PET-OMat-S (machine-learned potential) gives CsCaInBr6 (#149) (remark: without LO-TO splitting) a maximum zone-center phonon frequency (no LO-TO splitting) of 202 cm^-1.

SG4 predicts that a (100) slab of K2NiF4-type dicalcium silicate (5.3 Å thick film) has a computed lowest direct bandgap of 2.750 eV.